DFT results

With r²SCAN+rVV10, we obtain for MgSb2 (space group Pna2_1, No. 33) a magnetization M of 0.00 μB/atom.